DFT results

When MoNbCN (space group P4/mmm) is calculated with rev-vdW-DF2, the density of states within about 0.2 eV of the Fermi level is 0.650 states/eV per atom and the mean Fermi velocity is 5.140 10⁵ m/s.
We ran DFT-r2SCAN on WNbSe4 (space group #187) and found that its density of states within about 0.2 eV of the Fermi level is 0.460 states/eV per atom.
We ran PBEsol+SOC on hcp cadmium and found that its density of states within about 0.2 eV of the Fermi level is 0.221 states/eV per atom and its mean Fermi velocity is 13.81 10⁵ m/s.
When Pt6GeAl (space group P4/mmm) (at 1.5 GPa) is calculated with DFT-PBEsol, the density of states within about 0.2 eV of the Fermi level is 0.469 states/eV per atom.
We ran DFT-PBE on Ti2Mo2CN3 (space group P3m1) (-1.5% uniaxial strain along [0001], other dimensions held) (remark: doubtful) and found that its density of states within about 0.2 eV of the Fermi level is 0.546 states/eV per atom, its spin polarisation near the Fermi level is -18.16 % and its largest spin moment on one atom is 0.327 μB.
We ran DFT-PBEsol on TiBi2AlO6 (space group R3) (+2.25% shear strain between [11-20] and [0001]) and found that its density of states within about 0.2 eV of the Fermi level is 0.334 states/eV per atom, its energy relative to the unstrained cell is 1.323 meV/atom and its shear stress is 1.586 GPa.
When Hg2TeS (space group P4/mmm) (on the lattice of Pb2TeS) is calculated with DFT-r2SCAN, the density of states within about 0.2 eV of the Fermi level is 0.624 states/eV per atom and the mean Fermi velocity is 4.667 10⁵ m/s.
We ran PBE+rVV10L on SbGa2AlN4 (space group P-42m) and found that its density of states within about 0.2 eV of the Fermi level is 0.248 states/eV per atom.
We ran PW91 on MgCu2 (space group #139) ([100] axis strained uniaxially by +3%) and found that its density of states within about 0.2 eV of the Fermi level is 0.322 states/eV per atom and its mean Fermi velocity is 10.40 10⁵ m/s.
When NiAgCu2 (space group #3) (under biaxial strain of +4.5% in the (001) plane) is calculated with DFT (LDA), the density of states within about 0.2 eV of the Fermi level is 0.523 states/eV per atom, the energy relative to the unstrained cell is 41.36 meV/atom and the mean in-plane stress, positive in tension is 10.71 GPa.
We ran WC on Fe3Ni2 (space group Immm) and found that its density of states within about 0.2 eV of the Fermi level is 0.889 states/eV per atom, its spin polarisation near the Fermi level is -48.23 % and its largest spin moment on one atom is 2.612 μB. In the lab, Fe0.6Ni0.4 (alloy, Fm-3m) shows an ordered moment of 2.44 μB (polycrystal, for Fe, 298 K, disordered, neutron scattering).
We ran DFT-PBEsol on gallium(II) sulfide (space group #194) (hexagonal wurtzite as starting point) and found that its density of states within about 0.2 eV of the Fermi level is 0.366 states/eV per atom and its mean Fermi velocity is 6.551 10⁵ m/s.